With r²SCAN, we obtain for the (110) surface of Ra2BaTiO5 in P4mm (another cut) (remark: may be polar) a surface formation energy of 1.4 J/m^2.
As measured, LiInW2O8 (C2/c) has a density of 7.42 g/cm³ (X-ray density, X-ray diffraction). Calculations on LiInW2O8 in C2/c, no. 15 with r²SCAN yield a density ρ of 7.41 g/cc, a decomposition energy (negative if stable) of -37 meV atom⁻¹ and a cohesive energy (E_coh) of 5.84 eV per atom.
Experimentally, KPb2Cl5 (monoclinic, P21/c) has a density of 4.63 g/cm³. Calculations on KPb2Cl5 in I4/mcm with r2SCAN+rVV10 yield a density ρ of 4.89 g/cc, a decomposition energy (negative if stable) of 13 meV atom⁻¹ and a cohesive energy (E_coh) of 3.39 eV per atom.
With r²SCAN, we obtain for CsHoAl4C4 in P-3m1, no. 164 a cell volume per atom of 15 A^3/atom.